First-principles data

Calculations on the neutral V$_{\mathrm{P}}$ defect in Ir$_{2}$BaP$_{2}$ (space group I4/mmm) (25-atom cell) with DFT (r2SCAN) yield a near-Fermi-level density of states (DOS, window half-width ≈ 0.4 eV) of 0.406 states/eV per atom. Calculations on PdIr (space group R$\bar{3}$m) with DFT-PBE yield a calculated band gap E$_{g}$ of 0.0 eV. Calculations on ordered W$_{0.5}$Mo$_{0.5}$STe (space group Cm) with rev-vdW-DF2 yield a volume per atom of 22 A^3/atom. With HSEsol, we obtain for a sheet of Ge2SeS a CBM depth below vacuum of 3.1 eV.